Computed values

| Compound | Symmetry | Method | Difference between the direct and fundamental band gaps (HSE06+SOC) [eV] | HSE06 band gap reduction due to spin-orbit coupling [eV] |
|---|---|---|---|---|
| K₂NiSb₂ | Cmcm | HSE06 with spin-orbit coupling | 0.11 | 0.00 |
| PbSnO₃ | R-3 | HSE06 with spin-orbit coupling | 0.09 | 0.16 |
| PtS₂ | P2₁/c | HSE06 with spin-orbit coupling | 0.10 | 0.02 |
| LiBiTe₂ | R-3m | HSE06 with spin-orbit coupling | 0.00 | 1.13 |
| PdCl2 | C2/m | HSE06 with spin-orbit coupling | 0.48 | -0.01 |
| NaTaSe2 | P-6m2 | HSE06 with spin-orbit coupling | 0.72 | 0.15 |
| AgInS₂ | R-3m | HSE06 with spin-orbit coupling | 0.00 | 0.01 |
| Zn₂GeSe₄ | I-42m | HSE06 with spin-orbit coupling | 0.00 | 0.13 |
| Ba₂TiPoO₆ | Fm-3m | HSE06 with spin-orbit coupling | 0.00 | 0.79 |
| Bi₂ZnTiO₆ | P4mm | HSE06 with spin-orbit coupling | 1.01 | 0.20 |
| LuCuS₂ | R-3m | HSE06 with spin-orbit coupling | 0.60 | 0.01 |
| LiAuSe | Cmme | HSE06 with spin-orbit coupling | 0.20 | 0.12 |